Crystal	System	Functional	Remark	Result
clean Ru(0001) surface	reaction RuCp2 → C10H9Ru* + H* (by C-H scission; RuCp2 = bis(cyclopentadienyl)ruthenium) at a full inhibitor layer of (dimethylamino)trimethylsilane (bound by SiMe3(NMe2) → SiC5H14N* + ½ H2; 1.9 per nm²), 1.57 nm² cell	optB88-vdW//r²SCAN+rVV10	not checked against measurements; the inhibitors move aside, over an unknown barrier	ΔE_r for forming the adsorbed products from the non-interacting reactants -0.75 eV
amorphous SiO₂ with 4.1×10¹⁴ OH/cm²	reaction [C2H3O2]* + Ru(tmm)(CO)3 → [C2H3O2]Ru(tmm)(CO)2* + CO (Ru(tmm)(CO)3 = tricarbonyl(trimethylenemethane)ruthenium) at a full inhibitor layer of acetic acid (bound by AcOH + OH* → C2H3O2* + H2O; 3.4 per nm²), 1.45 nm² cell	rev-vdW-DF2//r²SCAN+rVV10	not checked against measurements; one patch of a glass that a learned potential made; the slab has a lower form	ΔE_r for forming the adsorbed products from the non-interacting reactants 0.82 eV; reaction energy from the separated reactants to the separated products 0.96 eV